Task: estimate the rev-vdW-DF2//r2SCAN+rVV10 result for NH₂ adsorbed on fluorinated monoclinic HfO₂(001) with 7.6 bridging F per nm² (molecular adsorption, coverage 0.95 nm⁻²) (remark: not checked against measurements; one of several forms of this termination; the surface is metastable, as it has a lower form).
Answer: ΔE_ads (negative means binding) -1.26 eV